{"formula": "YAlN2", "sg": "P2/m", "xc": "HSE06", "calculated min. direct gap [eV]": 1.849}
{"formula": "monoclinic SbS2", "sg": "C2/m", "xc": "TASK", "calculated min. direct gap [eV]": 1.392}